With hybrid DFT (HSE06), we obtain for an As_O center in HfZrO₄ [P1̄] (ordered alloy, Wyckoff 2i, site environment 1 Hf + 2 Zr + 1 O, d_avg = 2.20 Å) a d_NN(As–Zr) at q = -1 of 2.44 Å and a displacement of As from the lattice site in charge state -1 of 0.95 Å.